Calculated properties

trigonal BiB₂O₄F [P3₂, #145]
functional: r²SCAN
remark: signs depend on the cell's orientation
electrons' part of the Pockels coefficient (r33): -1.15 pm/V
electrons' part of the Pockels coefficient (r22): 0.76 pm/V
electrons' part of the Pockels coefficient (r51): 0.45 pm/V
electrons' part of the Pockels coefficient (r13): 0.47 pm/V
electrons' part of the Pockels coefficient (r41): 0.00 pm/V
electrons' part of the Pockels coefficient (r11): -0.15 pm/V

triclinic Sc₂SiO₄(CO₃) [P1̄, #2]
functional: r²SCAN
electronic permittivity: 3.74
ionic permittivity: 9.18
refractive index: 1.93
birefringence: 0.102
reflectance below the gap: 0.101
electronic polarisability: 12.7 Å³ per formula unit

orthorhombic Ba(OH)₂·3H₂O [Pnma, #62], positive charge carriers (holes)
functional: r2SCAN + SOC
remark: The holes are so heavy that they may hop rather than move in bands, which the calculation assumes
highest power factor over relaxation time (300 K): 7.9 ×10¹⁰ W/(m K² s)
highest power factor over relaxation time (600 K): 8.1 ×10¹⁰ W/(m K² s)
highest power factor over relaxation time (900 K): 7.5 ×10¹⁰ W/(m K² s)

CoInTeO6 [P312]
functional: r2SCAN+U
electronic permittivity: 4.72
ionic permittivity: 5.96
refractive index: 2.17
birefringence: 0.238
reflectance below the gap: 0.137
electronic polarisability: 13.1 Å³ per formula unit

orthorhombic Sr₅Sn₂P₆ [Pbam, #55]
functional: r2SCAN+rVV10
calculated band gap: 0.7 eV

zinc-blende MnSe [F-43m]
functional: r²SCAN
remark: without LO-TO splitting
highest zone-center phonon frequency: 215 cm⁻¹

K2NiF4-type Sr₂HfO₄, positive charge carriers (holes)
functional: r2SCAN + SOC
Seebeck coefficient at 300 K (doping 1e+18 per cm³): 674 μV/K
Seebeck coefficient at 300 K (doping 1e+19 per cm³): 476 μV/K
Seebeck coefficient at 300 K (doping 1e+20 per cm³): 285 μV/K
Seebeck coefficient at 300 K (doping 1e+21 per cm³): 126 μV/K

SrLaAgS3 [Pnma]
functional: r2SCAN+rVV10
rms displacement along one axis at 298 K (Ag): 0.116 Å
rms displacement along one axis at 298 K (Sr): 0.109 Å
rms displacement along one axis at 298 K (La): 0.091 Å
rms displacement along one axis at 298 K (S): 0.100 Å

GeAsTe [Pnna]
functional: r2SCAN+rVV10
highest phonon frequency: 286 cm-1
highest longitudinal phonon frequency at gamma: 286 cm-1
mean phonon frequency: 148 cm-1
Debye temperature of the mean phonon frequency: 283 K
widest phonon gap: 31 cm-1
zero point energy: 27.4 meV/atom

orthorhombic Ag₂CdGeS₄ [Pna2₁, #33]
functional: r²SCAN
band gap's slope at 300 K (by thermal expansion): -0.05 meV/K
band gap's zero point shift (by thermal expansion): -14 meV
band gap's shift at 300 K (by thermal expansion): -21 meV

cubic ordered Mg₀.₁₂₅Cd₀.₈₇₅Te [F4̄3m, #216]
functional: r2SCAN+rVV10
mean linear thermal expansion (100 K): 2.2 ppm/K
mean linear thermal expansion (200 K): 4.2 ppm/K
mean linear thermal expansion (300 K): 4.7 ppm/K
mean linear thermal expansion (400 K): 4.9 ppm/K
mean linear thermal expansion (500 K): 5.0 ppm/K
mean linear thermal expansion (700 K): 5.1 ppm/K

Sr3MgGe2 [Ibam], at 600 K
functional: r²SCAN
lattice thermal conductivity: 0.88 W/(m K)
isotopically pure lattice thermal conductivity: 0.88 W/(m K)
lattice thermal conductivity in 100 nm grains: 0.75 W/(m K)
lattice thermal diffusivity: 0.67 mm²/s
isochoric heat capacity: 1.31 MJ/(m³ K)
heat capacity weighted anharmonic linewidth percent of frequency: 5.4

trigonal La₃PtGa₅O₁₄ [P321, #150], positive charge carriers (holes)
functional: r2SCAN + SOC
remark: The holes are so heavy that they may hop rather than move in bands, which the calculation assumes
Seebeck coefficient at 900 K (doping 1e+18 per cm³): 765 μV/K
Seebeck coefficient at 900 K (doping 1e+19 per cm³): 567 μV/K
Seebeck coefficient at 900 K (doping 1e+20 per cm³): 367 μV/K
Seebeck coefficient at 900 K (doping 1e+21 per cm³): 160 μV/K

tetragonal BaSm₂PtO₅ [P4/mbm, #127]
functional: r²SCAN
vibrational free energy (50 K): 50 meV/atom
vibrational free energy (100 K): 47 meV/atom
vibrational free energy (200 K): 33 meV/atom
vibrational free energy (298 K): 10 meV/atom
vibrational free energy (600 K): -100 meV/atom
vibrational free energy (1000 K): -303 meV/atom

cubic Ga₄As₃N [P4̄3m, #215], positive charge carriers (holes)
functional: HSE06 + SOC
Seebeck coefficient at 600 K (doping 1e+18 per cm³): -9 μV/K
Seebeck coefficient at 600 K (doping 1e+19 per cm³): 18 μV/K
Seebeck coefficient at 600 K (doping 1e+20 per cm³): 152 μV/K
Seebeck coefficient at 600 K (doping 1e+21 per cm³): 115 μV/K

monoclinic Rb₂NaAl₃F₁₂ [P2₁/m, #11]
functional: r²SCAN
nearest neighbours (Al–F): 1.74 Å
nearest neighbours (Na–F): 2.23 Å
nearest neighbours (Rb–F): 2.73 Å

CaCr2O7 [P21]
functional: r²SCAN
mean phonon frequency (Ca): 207 cm-1
mean phonon frequency (Cr): 434 cm-1
mean phonon frequency (O): 431 cm-1

trigonal AgCu(BF₄)₂ [P3̄m1, #164], positive charge carriers (holes)
functional: HSE06 + SOC
remark: The holes are so heavy that they may hop rather than move in bands, which the calculation assumes
highest power factor over relaxation time (300 K): 0.17 ×10¹⁰ W/(m K² s)
highest power factor over relaxation time (600 K): 0.098 ×10¹⁰ W/(m K² s)
highest power factor over relaxation time (900 K): 0.088 ×10¹⁰ W/(m K² s)

monoclinic TlZnAsO₄ [P2₁, #4]
functional: HSE06
electronic permittivity: 3.35
refractive index: 1.83
birefringence: 0.006
reflectance below the gap: 0.086
electronic polarisability: 11.8 Å³ per formula unit

orthorhombic Ag₃VS₄ [Pmn2₁, #31]
functional: HSE06 + SOC
undoped Seebeck coefficient (900 K): 395 μV/K

orthorhombic LaCoB₃O₇ [Cmme, #67], 300 K
functional: r2SCAN+U
frequency below which heat is carried in 100 nm grains (50%): 168 cm-1
frequency below which heat is carried in 100 nm grains (90%): 567 cm-1

tetragonal SrCu₂Sb₂ [P4/nmm, #129]
functional: r²SCAN
highest mode slope: 6.6 cm-1/GPa
highest mode Gruneisen parameter: 2.33
least Gruneisen parameter of modes from 50 cm-1: 1.4
bulk modulus: 68 GPa

marcasite-type RuN₂
functional: r²SCAN
resistivity rise at 300 K: 0.47 % per K
resistivity at 77 K: 2.6 μΩ cm
resistivity of 8nm wire along best of three axes at 300 K: 34 μΩ cm
current weighted mean free path at 300 K: 5.5 nm
Drude lifetime at 300 K: 9.5 fs
electronic thermal conductivity by Wiedemann Franz at 300 K: 23 W/(m K)

cubic Ca₆MnO₈ [Fm3̄m, #225], 300 K
functional: r2SCAN+U
median free path (heat carriers): 45 nm
median speed (heat carriers): 4.3 km/s
median lifetime (heat carriers): 11 ps